compound & space group & system & method & remark & DOS within ~0.4 eV of EF [states/eV per atom] \\
\hline
Nb₅Te₄ & I4/m, no. 87 & iodine replacing tellurium, site fraction 1/12 & rev-vdW-DF2 & doubtful: the average over energy may be far from the value at the Fermi level itself, and can even change the other way & 0.494 \\
AuAg₅Zn₆ & Cmmm, no. 65 & gallium replacing zinc (next to 6 Ag and 2 Au), site fraction 1/18 & r2SCAN+SOC & - & 0.231 \\
CaMgPd₂Si₂ & P-3m1, no. 164 & platinum replacing palladium, site fraction 1/18 & PBEsol & - & 0.413 \\
Pt₃Cu₂Al₁₀ & C2/m, no. 12 & neutral aluminum-on-platinum antisite defect (site 1 of 2), supercell size: 45 atoms & rVV10 & - & 0.335 \\